{"compound": "CdHg₂SeTe₂", "space_group": "C2", "system": "Ag replacing Hg (Ag_{Hg}) (next to 2 Se and 2 Te), 1-in-10 replacement", "method": "HSE06", "remark": "doubtful", "net spin magnetic moment per cell [Bohr magnetons]": 0.250, "largest on-site spin moment [Bohr magnetons]": 0.029}
{"compound": "LaPd2GaGe", "space_group": "P4/nmm", "system": "(100) surface, 4.3 Å film", "method": "r2SCAN+rVV10", "γ_surf [J/m^2]": 1.40}
{"compound": "Ba₂MgAg₃Sn₄", "space_group": "C222", "system": "Al replacing Sn (Al_{Sn}) (site 1 of 3), 1-in-12 replacement", "method": "HSE12", "N(E) within ~0.4 eV of EF [states/eV per atom]": 0.338}
{"compound": "BaAg₄Sb₂(100)", "space_group": "P4₂/mnm", "system": "4.2-Å-thick slab", "method": "r2SCAN", "mean NN distance [Å]": 2.800, "separation of the film's two opposite outermost atomic planes [Å]": 2.957, "smallest interatomic separation [Å]": 2.668}
{"compound": "La2Pd6Al", "space_group": "R-3m", "method": "PBEsol", "N(E) within ~0.2 eV of EF [states/eV per atom]": 0.338}
{"compound": "FrLiHgSe₂(100)", "space_group": "I4̄m2", "system": "4.4-Å-thick slab", "method": "TASK", "ionization potential (IP) [eV]": 4.86}
{"compound": "TaMoSe₂Te₂", "space_group": "P3m1", "system": "Sb replacing Te (Sb_{Te}) (site 1 of 4), 1-in-12 replacement", "method": "HISS", "remark": "doubtful", "net spin magnetic moment per cell [Bohr magnetons]": 6.517, "largest on-site spin moment [Bohr magnetons]": 0.635}
{"compound": "CdHgZnS3", "space_group": "P21", "system": "(100) surface, 18.1 Å film", "method": "BEEF-vdW", "calculated band gap Eg [eV]": 1.29}
{"compound": "TiNb₄(100)", "space_group": "C2/m", "system": "13.4-Å-thick slab", "method": "HSE06", "remark": "doubtful: it includes the strain energy of another functional's geometry", "γ_surf [J/m^2]": 2.55}
{"compound": "NbMo₂WIr₈Al₄", "space_group": "I4/mmm", "method": "PET-MAD-S 1.6 (machine-learned potential)", "S-wave velocity of the polycrystalline material [km s⁻¹]": 3.021, "Debye temperature from elastic constants [K]": 410.6}
{"compound": "Ga₂AlAsSe₃", "space_group": "Cm", "method": "WC", "calculated band gap Eg [eV]": 0.21}
{"compound": "Ba6Sc3AlO12", "space_group": "Amm2", "method": "r2SCAN", "formation energy per atom [eV/atom]": -3.29}